Simulation summary

compound & case & functional & remark & net Bader charge of the helium atom [e] & max. glass-atom displacement [angstrom] & strain energy of the glass network [eV] \\
\hline
amorphous Si$_{40}$O$_{70}$ cell representing SiOₓ at x = 1.75 & one He atom, at one cell's bottleneck, in a ring of 7 Si and 7 O atoms, centred 2.07 Å from the nearest atom of the undisturbed glass, closest contact He to O 2.28 Å, at the transition state & r²SCAN+rVV10 & the glass is a bond-switching model & -0.02 & 0.27 & 0.10 \\